HISS predicts that trigonal Al8 La1 Mg3 (space group P3m1, no. 156) has a density of states within about 0.4 eV of the Fermi energy of 0.328 states/eV per atom.
r²SCAN predicts that tetragonal Cu1 N1 Ti2 Zr1 (space group P4/mmm, no. 123) has a density of states within about 0.4 eV of the Fermi energy of 0.700 states/eV per atom and a frequency of the highest optical mode at Γ in the computed cell of 673.8 cm⁻¹.
r²SCAN gives monoclinic Ni3 Ru2 (space group C2/m, no. 12) a density of states within about 0.4 eV of the Fermi energy of 1.208 states/eV per atom, a degree of spin polarisation around E_F of -36.71 % and a maximum atom-resolved spin moment of 0.818 Bohr magnetons.
r2SCAN+SOC gives hexagonal La1 Rh2 Zn3 (space group P6/mmm, no. 191) a density of states within about 0.4 eV of the Fermi energy of 0.516 states/eV per atom.
LAK gives Pd3O8 (space group R-3) a density of states within about 0.4 eV of the Fermi energy of 0.442 states/eV per atom.
r²SCAN gives orthorhombic Co2 Si2 W1 (space group Fmmm, no. 69) a density of states within about 0.4 eV of the Fermi energy of 0.648 states/eV per atom.
LDA gives trigonal Sc1 Ti1 (space group P-3m1, no. 164) (superlattice with 2/2 periodicity) a density of states within about 0.4 eV of the Fermi energy of 1.422 states/eV per atom and a maximum atom-resolved spin moment of 0.000 Bohr magnetons.
HSE06 gives trigonal Al1 As3 Ga7 N5 (space group P3m1, no. 156) (-4.5% biaxial strain in (0001), no Poisson relaxation) a density of states within about 0.4 eV of the Fermi energy of 0.054 states/eV per atom, a strain energy of 62.00 meV/atom and an average in-plane stress (σ_xx + σ_yy)/2 (tensile > 0) of -16.27 GPa.
rVV10 gives trigonal ordered TiMoS0.5Se3.5 (space group P3m1, no. 156) a density of states within about 0.4 eV of the Fermi energy of 0.326 states/eV per atom, a Voigt–Reuss–Hill shear modulus of 22.12 GPa, a modulus of elasticity (Hill average) of 57.15 GPa, an elastic stiffness c11 of 137.4 GPa, an elastic stiffness c12 of 46.74 GPa and an elastic stiffness c13 of 13.46 GPa.
vdW-DF-C09 gives hexagonal Co3 Ni1 (space group P-6m2, no. 187) a density of states within about 0.4 eV of the Fermi energy of 1.064 states/eV per atom, a degree of spin polarisation around E_F of -57.08 % and a maximum atom-resolved spin moment of 1.597 Bohr magnetons.
LDA gives orthorhombic ordered Mo0.5W0.5Co3 (space group Cmmm, no. 65) a density of states within about 0.4 eV of the Fermi energy of 1.243 states/eV per atom, a degree of spin polarisation around E_F of -9.87 % and a maximum atom-resolved spin moment of 0.618 Bohr magnetons.
LDA predicts that tetragonal Ag1 Au1 Ru4 Y6 (space group I4/mmm, no. 139) has a density of states within about 0.4 eV of the Fermi energy of 0.547 states/eV per atom.
HSE06+D3(BJ) gives monoclinic Hf3 Se6 Ta1 Te2 (space group P2/m, no. 10) a density of states within about 0.4 eV of the Fermi energy of 0.229 states/eV per atom.
r²SCAN gives monoclinic Al1 C1 Zr2 (space group C2/m, no. 12) a density of states within about 0.4 eV of the Fermi energy of 0.357 states/eV per atom and a frequency of the highest optical mode at Γ in the computed cell of 583.9 cm⁻¹.
r2SCAN+SOC predicts that monoclinic Au4 Ca3 Li4 Y1 (space group Cm, no. 8) has a density of states within about 0.4 eV of the Fermi energy of 0.503 states/eV per atom and an energy relative to the composition-weighted average of CaAuLi and YAuLi in their Imm2 forms of -4.117 meV/atom.
LDA gives InNiSb (space group F-43m) a density of states within about 0.4 eV of the Fermi energy of 0.426 states/eV per atom.